Simulation summary

crystal  space group  system  theory  atomic volume [Å3/atom]
Na3MnH6  R-3  ε_biax = -3.6% in the (11-20) plane  CHGNet 0.3.0 (machine-learned potential)  10.1